First-principles data

Compound & Theory & Remark & Result \\
\hline
an adatom of Au on free-standing monolayer 1T-SnS2 & r²SCAN+rVV10 & not checked against measurements & neutral defect formation energy referenced to fcc Au 1.83 eV \\
vacancy of Mo beside O on S's site in free-standing monolayer 2H-MoS2 & HSE06 & a lower bound, as the guest's own compounds aren't counted; not checked against measurements & neutral defect formation energy (Mo-rich, O from O$_{2}$ gas) 5.11 eV; neutral defect formation energy (S-rich, O from O$_{2}$ gas) 3.65 eV \\
an adatom of O on free-standing monolayer h-BN & r²SCAN+rVV10 & not checked against measurements & neutral defect formation energy referenced to O$_{2}$ gas 1.25 eV \\
Se adatom on a freestanding 2H-MoSe$_{2}$ monolayer & r²SCAN+rVV10 & not checked against measurements & formation energy in the neutral charge state (μ_Se from bulk Se) 1.31 eV; formation energy of the neutral defect under Mo-rich conditions 2.33 eV; formation energy of the neutral defect under Se-rich conditions 1.31 eV \\
freestanding 1T-ZrSe$_{2}$ monolayer with one Ti adatom & rev-vdW-DF2 & depends on the cell's size; not checked against measurements & E$_{f}$^0 referenced to hcp titanium 0.38 eV \\
Se-substitutional Sb in freestanding ML 2H-WSe$_{2}$ & rev-vdW-DF2 & a lower bound, as the guest's own compounds aren't counted; not checked against measurements & neutral-state formation energy at W-rich chemical potentials, with solid antimony as the Sb source 1.45 eV; neutral-state formation energy at Se-rich chemical potentials, with solid antimony as the Sb source 2.19 eV \\
Ti atom at an interstitial site inside a suspended 2H-WS$_{2}$ monolayer & HSE06 & the same atoms are lower as another defect; not checked against measurements & E$_{f}$^0 referenced to hcp titanium 4.26 eV \\
Se-site Au in free-standing InSe single layer & HSE06 & not checked against measurements & formation energy when neutral (from fcc Au and solid Se) 2.89 eV \\
Ga-site Mg in free-standing GaS single layer & rev-vdW-DF2 & a lower bound, as the guest's own compounds aren't counted; not checked against measurements & formation enthalpy of the neutral defect, ΔH$_{f}$(q = 0), Ga-rich, Mg chemical potential set by hcp Mg 0.09 eV; formation enthalpy of the neutral defect, ΔH$_{f}$(q = 0), S-rich, Mg chemical potential set by hcp Mg -1.18 eV \\
Mo-substitutional Al in freestanding ML 2H-MoTe$_{2}$ & HSE06 & a lower bound, as the guest's own compounds aren't counted; not checked against measurements & neutral defect formation energy (Mo-rich, Al from fcc Al) 2.24 eV; neutral defect formation energy (Te-rich, Al from fcc Al) 1.24 eV \\
freestanding 1T-HfS$_{2}$ monolayer with one Sb adatom & r²SCAN+rVV10 & not checked against measurements & formation energy in the neutral charge state (μ_Sb from bulk Sb) 2.27 eV \\
monolayer puckered SnSe (free-standing) containing O_Se & HSE06 & not checked against measurements & neutral defect formation energy referenced to O$_{2}$ gas and solid Se -0.99 eV \\